DFT results

ωB97M-V//ωB97X-D3(BJ) gives gaseous Ni(Me-amd)2 (name: bis(N,N'-dimethylacetamidinato)nickel) an energy of the optimised cation relative to the vertically ionised molecule of -0.24 eV. DD-PBE0 on HSE06 geometries gives Ca on Y's site next to Ca on Y's site in cubic Y2O3 (Ia-3) (charge -1, spin 1/2, on the Y site with 6 O at a mean 2.28 Å and the Y site with 6 O at a mean 2.28 Å, about C1 symmetry, nucleus: Ca with 6 O at 2.24 to 2.63 Å, part of the defect, 2.63 Å from the atom with the most spin) (remark: this charge is never the stable one; the isotropic part lacks core polarization) an a_iso for calcium-43 of 4.02 MHz and an anisotropic ⁴³Ca hyperfine constant b (A∥ = a + 2b) of -1.00 MHz.